Q: What does ωB97X-D3(BJ) give for gaseous GeFI3⁺ (doublet, cation of: fluorotriiodogermane)?
A: The Ge–F distance is 1.703 Å, the min. Ge-I distance (centre to ligand) is 2.398 Å, the longest Ge–I distance from the central atom to a ligand is 2.502 Å, the F-Ge-I bond angle (min.) is 108 degrees, the largest F–Ge–I bond angle is 115 degrees and the smallest ∠(I–Ge–I) is 80 degrees.

Q: What does B3LYP-D4/C-PCM give for aqueous [GeF4-F]⁻ (reactant state, dash marks the bond to be attacked)?
A: The internuclear distance of the scissile Ge–F bond to the leaving group is 1.768 Å.

Q: What does ωB97X-D3(BJ) give for gaseous GeFI2⁻ (singlet, anion of: fluorodiiodogermyl radical)?
A: The Ge–F distance is 1.798 Å, the central atom–ligand distance d(Ge–I) is 2.670 Å, the ∠F–Ge–I is 96 degrees and the angle subtended at Ge by two I atoms is 98 degrees.

Task: estimate the ωB97X-D3(BJ) result for gaseous GeF3Cl (name: chlorotrifluorogermane).
Answer: central atom–ligand distance d(Ge–F) 1.702 Å, Ge–Cl distance 2.083 Å, ∠Cl–Ge–F 111 degrees and angle subtended at Ge by two F atoms 108 degrees

Q: What does ωB97X-D3(BJ) give for gaseous GeF3(NH2)⁺ (doublet, cation of: aminotrifluorogermane)?
A: The central atom–ligand distance d(Ge–F) is 1.676 Å, the Ge–N distance is 1.958 Å, the smallest ∠(F–Ge–F) is 115 degrees, the θ_max(F–Ge–F) is 116 degrees and the ∠F–Ge–N is 102 degrees.

Task: estimate the ωB97X-D3(BJ) result for gaseous GeF3Cl⁺ (doublet, cation of: chlorotrifluorogermane).
Answer: central atom–ligand distance d(Ge–F) 1.668 Å, Ge–Cl distance 2.346 Å, Cl-Ge-F bond angle (min.) 96 degrees, largest Cl–Ge–F bond angle 102 degrees, smallest ∠(F–Ge–F) 116 degrees and θ_max(F–Ge–F) 118 degrees

Q: What does ωB97X-D3(BJ) give for gaseous GeF(NH2)⁻ (doublet, anion of: amidofluorogermanium)?
A: The Ge–F distance is 1.873 Å, the Ge–N distance is 1.935 Å and the ∠F–Ge–N is 97 degrees.

Task: estimate the B3LYP-D4/C-PCM result for the third transition state in the aqueous cleavage of the Ge-F bond of Ge(OH)3-F by H2O2 (keeping its O-O bond) (3 further explicit waters, etchant at 1 mol/L, associative path; at this point: Ge-F breaks and 2 H transfers).
Answer: internuclear distance of the scissile Ge–F bond to the leaving group 2.440 Å and imaginary-mode frequency νi (magnitude) 137 1/cm

Q: What does ωB97X-D3(BJ) give for gaseous GeFI⁻ (doublet, anion of: fluoroiodogermylene)?
A: The Ge–F distance is 1.825 Å, the Ge–I distance is 2.699 Å and the ∠F–Ge–I is 97 degrees.

Task: estimate the ωB97X-D3(BJ) result for gaseous GeF(dmamp)⁻ (doublet, rearranged, anion of: (1-dimethylamino-2-methyl-2-propoxo)fluorogermanium) (remark: the ion is at best metastable).
Answer: Ge–F distance 1.863 Å, Ge–O distance 1.876 Å and Ge–N distance 4.440 Å

Q: What does B3LYP-D4/C-PCM give for the first transition state in the aqueous cleavage of the Ge-F bond of [GeF4-F]⁻ by acid hydrolysis with H3O⁺ (3 further explicit waters, etchant at 1 mol/L, associative path; at this point: Ge-O forms) (remark: a structure keeps a stray imaginary mode)?
A: The internuclear distance of the scissile Ge–F bond to the leaving group is 1.759 Å, the imaginary-mode frequency νi (magnitude) is 44 1/cm, the internuclear distance of the nascent Ge–O bond is 3.233 Å and the attack angle relative to the bond to the leaving group is 169 degrees.

Q: What does ωB97X-D3(BJ) give for gaseous GeFBr⁺ (doublet, cation of: bromofluorogermylene)?
A: The Ge–F distance is 1.686 Å, the Ge–Br distance is 2.227 Å and the ∠Br–Ge–F is 118 degrees.

Q: What does B3LYP-D4/C-PCM give for the first transition state in the aqueous cleavage of the Ge-F bond of [GeF5-F]²⁻ by acid hydrolysis with H3O⁺ (3 further explicit waters, etchant at 1 mol/L, dissociative path; at this point: Ge-F breaks and H transfer)?
A: The internuclear distance of the scissile Ge–F bond to the leaving group is 3.245 Å and the imaginary-mode frequency νi (magnitude) is 52 1/cm.

Task: estimate the ωB97X-D3(BJ) result for gaseous GeF(NH2)3 (name: triaminofluorogermane).
Answer: Ge–F distance 1.759 Å, central atom–ligand distance d(Ge–N) 1.812 Å, ∠F–Ge–N 108 degrees and angle subtended at Ge by two N atoms 111 degrees

Task: estimate the ωB97X-D3(BJ) result for gaseous GeFBr3⁻ (doublet, anion of: tribromofluorogermane).
Answer: Ge–F distance 1.763 Å, min. Ge-Br distance (centre to ligand) 2.402 Å, longest Ge–Br distance from the central atom to a ligand 2.500 Å, smallest ∠(Br–Ge–Br) 109 degrees, θ_max(Br–Ge–Br) 138 degrees and Br-Ge-F bond angle (min.) 96 degrees

Q: What does ωB97X-D3(BJ) give for gaseous GeF2Cl2⁺ (doublet, cation of: dichlorodifluorogermane)?
A: The central atom–ligand distance d(Ge–F) is 1.671 Å, the central atom–ligand distance d(Ge–Cl) is 2.148 Å, the angle subtended at Ge by two Cl atoms is 78 degrees, the ∠Cl–Ge–F is 115 degrees and the angle subtended at Ge by two F atoms is 114 degrees.

Task: estimate the ωB97X-D3(BJ) result for gaseous GeFI2⁺ (singlet, cation of: fluorodiiodogermyl radical).
Answer: Ge–F distance 1.690 Å, central atom–ligand distance d(Ge–I) 2.370 Å, ∠F–Ge–I 115 degrees and angle subtended at Ge by two I atoms 130 degrees

Q: What does ωB97X-D3(BJ) give for gaseous GeFI3 (name: fluorotriiodogermane)?
A: The Ge–F distance is 1.729 Å, the central atom–ligand distance d(Ge–I) is 2.455 Å, the ∠F–Ge–I is 107 degrees and the angle subtended at Ge by two I atoms is 112 degrees.